At the PET-MAD-S 1.6 (machine-learned potential) level, ordered Sr$_{0.5}$Ca$_{0.5}$Ru$_{2}$Ga$_{5}$ (C2/m, No. 12) shows a formation enthalpy of -0.37 eV per atom.